DFT results

Within DFT-HSE06, the V_N-Zr_Al complex in 2H-AlN (charge 0, spin 1, about Cs symmetry, nucleus: Al with 3 N at 1.90 to 1.92 Å, 2.93 Å from the atom with the most spin, mean of 2 alike) is found to have a ²⁷Al quadrupolar coupling constant of 3.80 MHz, a η_Q of 0.86, a spin density integrated over the atom's Voronoi cell of 0.200 electrons, a s-orbital spin population in the atom's PAW sphere of 0.018 electrons, an atomic p spin population ρ_p (PAW sphere) of 0.035 electrons and a N_d↑ − N_d↓ in the atom's PAW sphere of 0.010 electrons.
the reaction Pt(MeCp)(CH3)3* + H* → Pt(MeCp)(CH3)2* + CH4* on Pt(111) was studied in harmonic transition-state theory on optB88-vdW//rev-vdW-DF2 (remark: the same calculation in rev-vdW-DF2 missed its lab check on barriers; an adsorbate's ring lies on the surface, and has nearly left its metal), where its base-10 logarithm of the per-site reverse rate constant in s⁻¹ at 300 °C and unit coverages equals -14.2.
Within r²SCAN with semicore states, an O atom (bonded to 3 In at 2.05 to 2.12 Å) in amorphous In-Ga mixed oxide with a molar In-to-Ga ratio of 3:1 (defect-free, melt-quenched sample 8) (remark: such values missed their lab check; a learned potential made the glass) is found to have a ¹⁷O quadrupole coupling C_Q (eQV_zz/h) of 5.40 MHz.
Within DFT-r2SCAN, GaSb (space group F-43m) (tensile loading in the [110] direction, uniaxial stress state) is found to have a lateral strain normal to both the tensile axis and [001] at 25% elongation of 0.4 % and a lateral strain normal to both the tensile axis and [001] at 27.5% elongation of 0.4 %.
A zinc-for-boron substitution in BN (boron nitride) (space group F-43m) (charge +1, spin 1, about C3v symmetry, nucleus: Zn with 4 N at 1.79 to 1.83 Å, part of the defect, 1.83 Å from the atom with the most spin) was studied in DFT-HSE06 (remark: the isotropic part lacks core polarization), where its principal component of A(⁶⁷Zn) with the smallest absolute value equals -40.7 MHz, its ⁶⁷Zn HFC tensor eigenvalue of intermediate magnitude equals -40.7 MHz and its ⁶⁷Zn principal hyperfine coupling constant (largest in magnitude) equals -61.6 MHz.
Within DFT-r2SCAN, RuSi (space group Pm-3m) (sheared along [001] on (110), cell otherwise free to relax) (remark: past the first instability in r2SCAN) is found to have a strain along the plane normal under 35% shear of 9.9 %.
Within DFT-HSE06, a Si-site vacancy close to the interface of a HfO2/SiO2 bilayer on Si(001) (d = 3.0 Å into Si, interface 1: upper Si(001)/SiO2) (remark: one site in one model; shallow levels aren't counted; a nearby site is lower; a lower state of another sort isn't counted) is found to have an energetically favored charge state with E_F at the VBM of silicon of 1 e and a stable defect charge at the n-type limit of the Si gap (E_F = E_CBM) of -2 e.
The reaction Hf* + 4 F* + 3 SiH4(g) → Hf vacancy + HfH3F(g) + 3 SiH3F(g) at a top Hf atom (originally bonded to 6 F) on (-111) HfF4 (A = 1.78 nm² per surface cell) was studied in RPBE//r²SCAN+rVV10 (remark: r2SCAN+rVV10 missed its lab check on which materials etch), where its overall reaction energy per removed atom equals 4.72 eV.
Ti-site K in amorphous TiB2 (arithmetic mean over sites) was studied in PBEsol on r²SCAN geometries (remark: not checked against measurements; a learned potential made the glass; some hops differ from the host atom's; sites were chosen for an easy hop of the host's atom), where its solute–vacancy binding energy for an adjacent Ti vacancy (positive = attraction) equals 0.62 eV and its vacancy-hop activation energy relative to Ti self-diffusion (migration barrier difference minus binding energy) equals -1.72 eV.
An O atom (bonded to 3 In; 2.79 Å from the defect) at an O vacancy holding two H (charge 0; as two H on metals; the missing O was bonded to 4 In; nearest metals In at 2.1 Å, In at 2.2 Å, In at 2.4 Å, In at 2.9 Å and In at 3.9 Å) in In2O3 with an amorphous structure was studied in DFT-r2SCAN (remark: such values missed their lab check; a learned potential made the glass), where its ¹⁷O quadrupole coupling C_Q (eQV_zz/h) equals 5.12 MHz and its asymmetry parameter η of the electric field gradient tensor equals 0.87.
Within r²SCAN+rVV10, a surface Hf atom (bonded to 6 O, and to F of the adsorbate; 1.2 Å below the adsorbate-free surface's top heavy atom) beside intact adsorbed hexafluoroacetylacetone (enol) on hydroxylated monoclinic HfO2(001) surface (7.6 bridging OH/nm²) (coverage = 0.95/nm2) (remark: at best metastable, as a reacted form is lower) is found to have a minimum Hf–O bond length of 2.04 Å, a largest bonded Hf–O distance of 2.20 Å and a Hf–F bond length to the adsorbate of 2.47 Å.
Within r²SCAN+rVV10, the etch step Br2(g) → Br (on 1 Ge) + Br (on 1 O) (Br2 breaking its Br-Br bond) on adsorbate-free rutile GeO2(110) (1.07 nm² slab model) (remark: sensitive to the slab's thickness; charges from the smooth valence density) is found to have a total Bader charge of the gas-derived atoms in the adsorbed product state of -0.05 e.